Cu$_3$Se$_2$ (space group R32), under 16 GPa; r2SCAN; calculated bandgap 0.00 eV
Bi$_2$AsS$_2$ (space group C2/m); BLYP; calculated bandgap 0.31 eV
beryllia (space group P4$_2$/mnm), -1% uniaxial deformation along [100]; r²SCANh; calculated bandgap 9.10 eV [experimental value: unstrained BeO (P63mc): band gap = 10.6 eV]
Hf3PAs (space group Cmcm); HSE06; calculated bandgap 0.00 eV
C$_{10}$H$_6$O$_6$ (space group C2/c); r²SCAN+rVV10; calculated bandgap 2.54 eV
Bi$_3$As$_5$Te$_6$ (space group Pm), +2% biaxial (001) strain at constant perpendicular cell length; HSE12; calculated bandgap 0.00 eV
Mg$_2$LuSbO$_6$ (space group C2/m); r2SCAN; calculated bandgap 3.21 eV
Zr3TeSeS4, freestanding sheet; PBEsol; calculated bandgap 0.51 eV